Computed values

interface of HgCdS (Hg fraction 0.375) with Hg0.0625Cd0.375Mg0.5625S, pseudomorphic on Hg0.375Cd0.625S(001); HSE06 with spin–orbit coupling; conduction band offset Ec(Hg0.0625Cd0.375Mg0.5625S) − Ec(Hg0.375Cd0.625S) 1.04 eV; valence band offset Ev(Hg0.375Cd0.625S) − Ev(Hg0.0625Cd0.375Mg0.5625S) 0.552 eV; calculated band gap of Hg0.375Cd0.625S 1.37 eV; calculated band gap of Hg0.0625Cd0.375Mg0.5625S 2.96 eV
MgCl2/PtTe2 vdW heterojunction; r²SCAN+rVV10; binding energy per unit area 10.1 meV/Å^2; interlayer spacing 3.70 Å; interface dipole energy -0.141 eV
rhombohedral LaCuO2(01-12) grown on cubic CaS(100); r²SCAN+rVV10 with HSE06 band edges; valence band offset Ev(LaCuO2) − Ev(CaS) -0.450 eV; conduction band offset Ec(LaCuO2) − Ec(CaS) -0.0287 eV
hexagonal Zr5Al3C(10-10)/cubic ZrRu(110) stack; r²SCAN+rVV10; W_sep 4.19 J m⁻²; d_min (film–substrate) 2.49 Å; work function of Zr5Al3C minus that of ZrRu 0.278 eV
orthorhombic ScSi(010)/monoclinic PbTi3O7(100) stack; r²SCAN+rVV10 (remark: this method failed a lab check: work of separation); W_sep 2.00 J m⁻²
Fm-3m K2Se(111) on P63/mmc K3P(0001); r²SCAN+rVV10 with HSE06 band edges; valence band offset Ev(K2Se) − Ev(K3P) -1.49 eV; conduction band offset Ec(K2Se) − Ec(K3P) 0.598 eV
Ta/Si(111) Schottky junction; r²SCAN with HSE06 band edges; electron barrier height 0.420 eV; hole barrier height 0.699 eV; vs expt.: Ta on Si: Schottky barrier for electrons = 0.59 eV (n-type Si, contact is silicide formed by reaction of the metal)
CdCl2/ZrNBr vdW heterojunction; r²SCAN+rVV10; binding energy per unit area 11.0 meV/Å^2; interlayer spacing 3.41 Å; interface dipole energy -0.0138 eV
hexagonal WC(11-20)/orthorhombic MgTi2O5(001) stack, fit 2; r²SCAN+rVV10 (remark: this method failed a lab check: work of separation); W_sep 1.67 J m⁻²
cubic YZn(110)/cubic C(110) stack; r²SCAN+rVV10; d_min (film–substrate) 2.04 Å
Pnma GeS(100) on Pnma BiF3(100); r²SCAN+rVV10 with HSE06 band edges; valence band offset Ev(GeS) − Ev(BiF3) 3.03 eV
interface of PbZrO3 with PbSnO3, pseudomorphic on SrZrO3(001); a dielectric-dependent hybrid with spin–orbit coupling (remark: this method failed a lab check: barrier for electrons); conduction band offset Ec(PbSnO3) − Ec(PbZrO3) -0.922 eV